[PBEsol] B20 RuGe in P213, +2.25% biaxial strain in the (111) plane, other dimensions held: energy relative to the unstrained cell = 19.61 meV/atom, mean in-plane stress, positive in tension = 9.347 GPa
[r2SCAN] orthorhombic CaScGe2 in Amm2: energy of formation = -0.73 eV per atom
[PBEsol] chalcopyrite CuGaTe2 in I-42d, +3% uniaxial strain along [110]: lowest optical phonon at the zone centre (negative if imaginary) = 56.15 cm⁻¹
[r2SCAN] Mg3HgZn4S8 in P3m1: energy of formation = -1.13 eV per atom
[PET-OMAD-S (machine-learned potential)] dolomite CaMgC2O6 in R-3, uniaxial strain ∥ [0001]: +1.5%: energy relative to the unstrained cell = 0.604 meV/atom, uniaxial stress, positive in tension = 1.186 GPa
[HSE06] BaPbWO6 in P312: calculated band gap = 2.64 eV
[LDA] rhombohedral CuNiGe4 in R-3m: density of states within about 0.2 eV of the Fermi level = 0.346 states/eV per atom
[r2SCAN] triclinic Mg6SO3Se2 in P1, pressure: 6 GPa: lattice constant a = 5.308 Å, lattice constant b = 5.379 Å, lattice constant c = 6.830 Å, density = 3.588 g/cm³, mean distance to the nearest neighbour = 2.102 Å, shortest distance from S to its first shell of neighbours = 2.348 Å